PBEsol predicts that cubic GeTe has a length of lattice vector a of 5.904 Å, a mass density of 6.464 g/cc and an average nearest-neighbor distance ⟨d_NN⟩ of 2.952 Å. In experiments on GeTe (Fm-3m), a = 6 Å (cubic rock-salt) and the density is 5.97 g/cm³ (NaCl type, solid at the melting point).

MACE-MPA-0 (machine-learned potential) gives Ca2HfO6Zr in R3m, #160 a cell volume per atom of 14.4 Å³ per atom.

PBE predicts that CNTiV in R3m, #160 has a DOS near E_F (about ±0.2 eV) of 0.430 states/eV per atom and a mean Fermi velocity ⟨v_F⟩ of 4.188 10⁵ m/s.

optB88-vdW gives TaNb2Ru9 in P4/mmm (-2.4% uniaxial strain along [110], other dimensions held) a DOS near E_F (about ±0.4 eV) of 1.074 states/eV per atom.

PET-MAD-S 1.6 (machine-learned potential) predicts that Ga2AlN2P in P3m1 has a lowest Γ-point phonon frequency excluding acoustic modes (imaginary reported as negative) of 59.35 cm-1.

vdW-DF-C09 predicts that InLa2O6Sc in P2_1/c, #14 (-2.4% isotropic strain within the (001) plane) has a computed smallest valence-to-conduction band gap at the same k-point of 4.443 eV.

LDA gives B2Ir3Nd in P6/mmm, #191 (uniaxial strain ε = +1.2% along [11-20]) a computed E_g of 0.00 eV.

WC predicts that BaMnZn2 in P4/mmm, #123 (ferromagnetic configuration) has a DOS near E_F (about ±0.4 eV) of 0.695 states/eV per atom, a spin polarisation near the Fermi level of -21.50 % and a maximum site-projected spin moment of 3.668 μ_B.

PET-OMat-S (machine-learned potential) gives AlIrRuTi in P4mm, #99 (uniaxial strain ε = -1% along [110]) (remark: without LO-TO splitting) a highest Γ-point phonon frequency of 398 cm-1.

SevenNet-l3i5 (machine-learned potential) predicts that Li2CaMn3O8 in R-3m has a cell volume per atom of 12.0 Å³ per atom.

RPBE predicts that α-NiS (+1% isotropic strain within the (0001) plane) has a lowest Γ-point phonon frequency excluding acoustic modes (imaginary reported as negative) of 76.88 cm-1.

PBE+D4 predicts that Mg2O4Si in Pbam, #55 (remark: doubtful: it includes the strain energy of another functional's geometry) has a relative total energy (Pnma phase taken as zero) of 142.6 meV/atom.

rev-vdW-DF2 gives SnGeS2 in R3m a harmonic average of the effective mass of holes over crystal directions of 0.361 m0, an isotropic shear modulus μ (Hill approximation) of 21.38 GPa, a VRH-averaged elastic modulus E of 54.75 GPa, a C11 of 93.92 GPa and a C12 of 25.59 GPa.

PBEsol gives TiTa2NbCo8 in P3m1 (remark: doubtful) a magnetization M of 0.22 μ_B/atom.

rSCAN predicts that wurtzite CGe in P6_3mc, #186 (starting from the wurtzite structure) has a cell volume per atom of 11.9 Å³ per atom.

MACE-MPA-0 (machine-learned potential) gives Co6Ge3Si3Zr in P-6m2, #187 (uniaxial strain ε = +1.6% along [1-100]) a strain energy of 2.427 meV/atom and a stress along the uniaxial loading direction (positive for tension) of 3.791 GPa.